Within DFT (PBEsol), Ta2Te3 (space group C2/m) (r2SCAN-optimized geometry with lattice parameters b < c < a) (remark: without dispersion, so weakly bound layers or chains may lie too far apart) is found to have a ρ×λ figure of merit (constant mean free path, from the isotropic average of the conductivity tensor) of 55.4 ×10⁻¹⁶ Ω m². C11b Ti2Pd (relaxed using the r2SCAN functional) was studied in LAK, where its (ρ₀λ)_a, constant mean free path equals 9.89 ×10⁻¹⁶ Ω m², its resistivity–mean free path product for transport along c, constant-λ approximation equals 15.0 ×10⁻¹⁶ Ω m² and its ρ×λ figure of merit (constant mean free path, from the isotropic average of the conductivity tensor) equals 11.2 ×10⁻¹⁶ Ω m². Within DFT (PBEsol), Li3Ga2 (space group R-3m) (relaxed using the r2SCAN functional) is found to have a (ρ₀λ)_a, constant mean free path of 14.4 ×10⁻¹⁶ Ω m², a resistivity–mean free path product for transport along c, constant-λ approximation of 18.0 ×10⁻¹⁶ Ω m² and a ρ×λ figure of merit (constant mean free path, from the isotropic average of the conductivity tensor) of 15.4 ×10⁻¹⁶ Ω m². KCu4Sb2 (space group R-3m) (relaxed using the r2SCAN functional) was studied in LAK, where its (ρ₀λ)_a, constant mean free path equals 15.4 ×10⁻¹⁶ Ω m², its resistivity–mean free path product for transport along c, constant-λ approximation equals 3490 ×10⁻¹⁶ Ω m² and its ρ×λ figure of merit (constant mean free path, from the isotropic average of the conductivity tensor) equals 23.1 ×10⁻¹⁶ Ω m². Ti3Pd5 (space group P4/mmm) (relaxed using the r2SCAN functional) was studied in LAK (remark: the lattice has imaginary phonons at 295 K in one or more functionals), where its (ρ₀λ)_a, constant mean free path equals 11.4 ×10⁻¹⁶ Ω m², its resistivity–mean free path product for transport along c, constant-λ approximation equals 32.3 ×10⁻¹⁶ Ω m² and its ρ×λ figure of merit (constant mean free path, from the isotropic average of the conductivity tensor) equals 14.5 ×10⁻¹⁶ Ω m². Sr3Tl5 (space group Cmcm) (r2SCAN cell and atomic positions, with c > a > b) was studied in LAK, where its (ρ₀λ)_a, constant mean free path equals 34.9 ×10⁻¹⁶ Ω m², its product of bulk resistivity and electron mean free path for current along b, with constant mean free path equals 33.7 ×10⁻¹⁶ Ω m², its resistivity–mean free path product for transport along c, constant-λ approximation equals 25.1 ×10⁻¹⁶ Ω m² and its ρ×λ figure of merit (constant mean free path, from the isotropic average of the conductivity tensor) equals 30.5 ×10⁻¹⁶ Ω m². LaPt2B (space group P6222) (r2SCAN structure) was studied in DFT (PBEsol), where its (ρ₀λ)_a, constant mean free path equals 35.9 ×10⁻¹⁶ Ω m², its resistivity–mean free path product for transport along c, constant-λ approximation equals 21.2 ×10⁻¹⁶ Ω m² and its ρ×λ figure of merit (constant mean free path, from the isotropic average of the conductivity tensor) equals 29.2 ×10⁻¹⁶ Ω m². Within DFT (PBEsol), ordered Zr0.5Ti0.5Te2 (space group P2/m) (r2SCAN-optimized geometry with lattice parameters b < c < a) (remark: without dispersion, so weakly bound layers or chains may lie too far apart) is found to have a ρ×λ figure of merit (constant mean free path, from the isotropic average of the conductivity tensor) of 37.7 ×10⁻¹⁶ Ω m². B32 LiZn was studied in r2SCAN meta-GGA (remark: not checked against measurements), where its ρ₀λ product (constant mean free path approximation) equals 8.48 ×10⁻¹⁶ Ω m². Y4RuCd (space group F-43m) (relaxed using the r2SCAN functional) was studied in r2SCAN meta-GGA, where its ρ₀λ product (constant mean free path approximation) equals 63.6 ×10⁻¹⁶ Ω m². Within DFT (PBEsol), LiIrAl2 (space group Fm-3m) (relaxed using the r2SCAN functional) is found to have a ρ₀λ product (constant mean free path approximation) of 8.45 ×10⁻¹⁶ Ω m². LuAg2 (space group I4/mmm) (relaxed using the r2SCAN functional) was studied in HSE06 hybrid DFT, where its (ρ₀λ)_a, constant mean free path equals 16.1 ×10⁻¹⁶ Ω m², its resistivity–mean free path product for transport along c, constant-λ approximation equals 16.8 ×10⁻¹⁶ Ω m² and its ρ×λ figure of merit (constant mean free path, from the isotropic average of the conductivity tensor) equals 16.3 ×10⁻¹⁶ Ω m². Within r2SCAN meta-GGA, YRh2Si2 (space group I4/mmm) (remark: not checked against measurements) is found to have a (ρ₀λ)_a, constant mean free path of 19.4 ×10⁻¹⁶ Ω m², a resistivity–mean free path product for transport along c, constant-λ approximation of 11.3 ×10⁻¹⁶ Ω m² and a product of bulk resistivity and electron mean free path, averaged over current directions, with constant mean free path of 15.6 ×10⁻¹⁶ Ω m². Rh2Si (space group Pnma) (r2SCAN cell and atomic positions, with c > a > b) was studied in LAK, where its (ρ₀λ)_a, constant mean free path equals 16.1 ×10⁻¹⁶ Ω m², its product of bulk resistivity and electron mean free path for current along b, with constant mean free path equals 16.0 ×10⁻¹⁶ Ω m², its resistivity–mean free path product for transport along c, constant-λ approximation equals 11.5 ×10⁻¹⁶ Ω m² and its ρ×λ figure of merit (constant mean free path, from the isotropic average of the conductivity tensor) equals 14.2 ×10⁻¹⁶ Ω m². Within DFT (PBEsol), AgInSe2 (space group R-3m) (relaxed using the r2SCAN functional) (remark: it has a gap, or nearly one, in some functional, so may be no metal; the lattice has imaginary phonons at 295 K in one or more functionals) is found to have a (ρ₀λ)_a, constant mean free path of 38.9 ×10⁻¹⁶ Ω m², a resistivity–mean free path product for transport along c, constant-λ approximation of 28.8 ×10⁻¹⁶ Ω m² and a ρ×λ figure of merit (constant mean free path, from the isotropic average of the conductivity tensor) of 34.8 ×10⁻¹⁶ Ω m². B2 PdBe (space group Pm-3m) was studied in r2SCAN + SOC (remark: not checked against measurements; the lattice has imaginary phonons at 295 K in one or more functionals), where its ρ₀λ product (constant mean free path approximation) equals 8.03 ×10⁻¹⁶ Ω m².